Simulation summary

[RPBE] VW2MnB4 (Pmm2), (001) facet: RPBE molecular adsorption energy of N2 = -0.18 eV
[r2SCAN meta-GGA] NaPt3Ga2 (P6/mmm): magnetic moment per atom = 0.00 μB per atom
[r2SCAN meta-GGA] GdAg2Au (Pmmn): largest local moment = 7.10 Bohr magnetons, magnetic polarization J = 0.00 T, magnitude of the spin polarization at the Fermi level = 0.00 %, E(lowest non-FM order) − E(FM) = -13 meV per magnetic atom
[r2SCAN meta-GGA] Li15Ge4 (I-43d): incompressibility = 29 GPa
[r²SCAN+rVV10] Li3GdBr6 (C2) (remark: the magnetic order is undecided): magnetic moment per atom = 0.70 μB per atom
[r2SCAN meta-GGA] Mg2TaIr3 (Cmmm): enthalpy of formation = -0.65 eV atom⁻¹
[r2SCAN meta-GGA] Mg2Ni3Si Laves phase: ΔE_H2O* (r2SCAN) = -0.91 eV, ΔE_NH3* (r2SCAN) = -1.07 eV, E_ads(H2O) − E_ads(NH3) (r2SCAN) = 0.157 eV
[HISS] Ag2GaAlO4 (P-3m1): calculated E_g (HISS) = 3.21 eV, calculated HISS minimum direct gap minus fundamental gap = 1.46 eV
[r2SCAN meta-GGA] Sr3GaP3 (Cmce): magnetic moment per atom = 0.00 μB per atom
[r2SCAN meta-GGA] Y2AlGe3 (Pnma): V/N = 21.1 A^3/atom
[r2SCAN meta-GGA] LiNb8O14 (Pbam) (remark: with most of the surface rearranged): elongation ratio of the Wulff shape = 1.06, flatness of the minimum-surface-energy crystal shape = 1.22, area fraction of the dominant facet family in the Wulff shape = 42 %, mean specific surface energy of the Wulff polyhedron = 1.099 J m-2, formation energy ΔE_f for a 5 nm crystallite = -2.507 eV atom⁻¹, sphericity Ψ of the equilibrium particle shape = 0.92
[r2SCAN meta-GGA] Rh2B (R3m), spin-paired calculation: enthalpy of formation = -0.25 eV atom⁻¹
[r²SCAN+rVV10] pseudocubic Si3P4 (P-43m): incompressibility = 80 GPa
[r2SCAN meta-GGA] TiPdGe (Pnma): incompressibility = 165 GPa
[PET-MAD, by classical dynamics] LaRuGe (P4/nmm), temperature: 1200: average coefficient of linear thermal expansion between 300 K and 1200 K from MD simulations using a universal machine-learning potential = 10.0 10⁻⁶/K
[r2SCAN meta-GGA] HfZrAu2Ga2 (P-6m2), (11-20) surface (remark: on (11−20), N next to Zr, H to Au and Zr): kinetic barrier to dissociation of surface-bound NH3 with the r2SCAN meta-GGA = 0.95 eV, r2SCAN transition-state energy for NH3 dissociation = -0.43 eV
[r2SCAN meta-GGA] MnAgSn (F-43m): density ρ = 7.25 g cm⁻³, energy relative to competing phases = 83 meV per atom, cohesive energy = 3.06 eV atom⁻¹, total DOS at the Fermi energy = 0.27 per eV per atom
[rev-vdW-DF2] WSi15F64 (P-43m) (remark: the magnetic order is undecided): magnetic moment per atom = 0.03 μB per atom
[the study of a defect in HSE06 (with r²SCAN+rVV10's lattice and size correction)] tetradymite-type Bi2TeSe2, point defect V_{Te}: donor level below the CBM (HSE06) = 0.36 eV, HSE06 trap depth of the deepest defect level, relative to the nearest band edge = 0.36 eV
[r2SCAN meta-GGA] Cs2Pd2Hg (Immm): incompressibility = 30 GPa
[r2SCAN meta-GGA] GdRh3 (Pm-3m): enthalpy of formation = -0.45 eV atom⁻¹
[r2SCAN meta-GGA] Ag2HgGeTe2S2 (P1): high-frequency dielectric constant ε_∞ (r2SCAN) = 10.16
[r2SCAN meta-GGA] Fe4Al3 (R-3m), spin-paired calculation: V/N = 11.3 A^3/atom
[r²SCAN+rVV10] CuAu-ordered GaAlAs2 (P-4m2): enthalpy of formation = -0.52 eV atom⁻¹
[r2SCAN meta-GGA] TaNb3C4 (Cmmm): magnetic moment per atom = 0.00 μB per atom
[r2SCAN meta-GGA] TbPt2Al (P63/mmc): density ρ = 12.81 g cm⁻³, energy relative to competing phases = 16 meV per atom, total DOS at the Fermi energy = 0.46 per eV per atom
[an optimally tuned hybrid with spin-orbit coupling] HgIn4P4S (R3m): calculated electronic band gap = 1.13 eV
[r²SCAN+U] La2Ni2O5 (C2/c): shear modulus G = 41 GPa, Young's modulus = 111 GPa
[HSE06 hybrid DFT] Mn2GeO4 (Pnma): calculated electronic band gap = 2.84 eV
[r2SCAN meta-GGA] CaGe4O9 (P321), (11-21) facet: surface energy σ = 0.75 J m-2
[r²SCAN+rVV10] InSn2S4 (P21/m): magnetic moment per atom = 0.00 μB per atom
[r²SCAN+rVV10] CaNi3Ga2 (P6/mmm): incompressibility = 124 GPa